Compound	Space group	System	Functional	Remark	Result
RuSi	Pm-3m	bound He–vacancy pair, with the vacancy on the Si site,, He with 8 Ru and 6 Si neighbors	r2SCAN meta-GGA	rough, from a coarse k-mesh	relaxation volume -1.4 Å³
Mo2C	Pbcn	Cl hopping between interstitial positions, highest-lying saddle-point configuration for chlorine migration in the [001] direction, with 6 Mo and 4 C beside the migrating atom	r2SCAN meta-GGA	rough, from a coarse k-mesh	relaxation volume 16.2 Å³
3C-SiC	-	complex formed by a Si vacancy defect and C on the Si site, ground-state structure at each charge state q	HSE06 hybrid DFT	the spin is unsure; not checked against measurements	relaxation volume (charge -1, Fermi level at the valence band top) -7.6 Å³; relaxation volume (charge -1, Fermi level at the conduction band bottom) -7.2 Å³; slope of the formation energy with tensile biaxial strain in the (001) plane (charge -1, Fermi level at the valence band top, minimum over orientations) 92 meV/%; slope of the formation energy with tensile biaxial strain in the (001) plane (charge -1, Fermi level at the valence band top, maximum over orientations) 172 meV/%; slope of the formation energy with tensile strain under uniaxial stress along [110] (charge -1, Fermi level at the valence band top, minimum over orientations) 21 meV/%; slope of the formation energy with tensile strain under uniaxial stress along [110] (charge -1, Fermi level at the valence band top, maximum over orientations) 103 meV/%
bcc Ta	-	Nb–vacancy pair, in the lowest-energy configuration along its migration path	r2SCAN meta-GGA	a rival form or path lies close; the same calculation in PBEsol missed its lab check	relaxation volume -8.2 Å³
α-Al2O3	R-3c	complex formed by a substitutional N impurity at the O site and a substitutional Ge impurity at the Al site, ground-state structure at each charge state q	r2SCAN meta-GGA	not checked against measurements	relaxation volume (charge +1, Fermi level at the valence band top) 3.9 Å³; relaxation volume (charge +1, Fermi level at the conduction band bottom) 11.9 Å³
Pt	Fm-3m	interstitial S, most stable site, S next to 4 Pt	r2SCAN meta-GGA	run without spin, though r2SCAN would give the crystal moments; rough, from a coarse k-mesh	relaxation volume 23.6 Å³
tetragonal rutile SnO2	-	substitutional Ir impurity at the Sn site, ground-state structure at each charge state q	HSE06 hybrid DFT	not checked against measurements	relaxation volume (charge 0) -4.1 Å³
NbSi2	P6_222	Si vacancy migration, native-atom diffusion, not impurity diffusion	r2SCAN meta-GGA	-	relaxation volume (in the lowest state) -1.1 Å³; relaxation volume (at the transition state) -0.2 Å³
zinc-blende ZnSe	F-43m	In on Zn's site next to a vacancy of Se, in its lowest form at each charge	r2SCAN meta-GGA	the pair may not be bound; not checked against measurements	relaxation volume (charge +3, Fermi level at the valence band top) 40.9 Å³; relaxation volume (charge +3, Fermi level at the conduction band bottom) 72.5 Å³; slope of the formation energy with tensile biaxial strain in the (001) plane (charge +3, Fermi level at the valence band top) -138 meV/%; slope of the formation energy with tensile strain under uniaxial stress along [110] (charge +3, Fermi level at the valence band top, minimum over orientations) -71 meV/%; slope of the formation energy with tensile strain under uniaxial stress along [110] (charge +3, Fermi level at the valence band top, maximum over orientations) -68 meV/%
alpha-quartz SiO2	P3221	C on O's site next to interstitial K, in its lowest form at each charge	r2SCAN meta-GGA	depends on the cell's size; not checked against measurements	relaxation volume (charge +1, Fermi level at the valence band top) 40.8 Å³; relaxation volume (charge +1, Fermi level at the conduction band bottom) 55.7 Å³
RhSi	Pnma	I migration by the interstitial mechanism, at rest I takes a site of Si and pushes that atom out, at the highest saddle for diffusion within the (100) plane, I next to 4 Rh and 6 Si, host Si/Rh displaced off the lattice sites	r2SCAN meta-GGA	rough, from a coarse k-mesh	relaxation volume 34.7 Å³
cubic In2O3	-	substitutional Te impurity at the O site, ground-state structure at each charge state q	r2SCAN meta-GGA	not checked against measurements	relaxation volume (charge +2, Fermi level at the valence band top) 24.1 Å³; relaxation volume (charge +2, Fermi level at the conduction band bottom) 34.9 Å³; slope of the formation energy with tensile biaxial strain in the (001) plane (charge +2, Fermi level at the valence band top, minimum over orientations) -331 meV/%; slope of the formation energy with tensile biaxial strain in the (001) plane (charge +2, Fermi level at the valence band top, maximum over orientations) -126 meV/%; slope of the formation energy with tensile strain under uniaxial stress along [110] (charge +2, Fermi level at the valence band top, minimum over orientations) -149 meV/%; slope of the formation energy with tensile strain under uniaxial stress along [110] (charge +2, Fermi level at the valence band top, maximum over orientations) -19 meV/%